MGGAC gives BrFeN3O3 [P63mc] (at a pressure of 2 GPa) (remark: doubtful) an electron effective mass of 5.19 m_e.
r2SCAN meta-GGA gives V6WSi [Pm-3] a heat of formation of -0.23 eV/atom.
DFT (PBEsol) predicts that In2GaAs3 [C2/m] has a mean distance d_avg of the 8 nearest atoms from the As site of 3.005 angstrom.
r2SCAN meta-GGA gives Sc6Se4Te [C2/m] a density of states within about 0.4 eV of the Fermi energy of 0.629 states/eV per atom.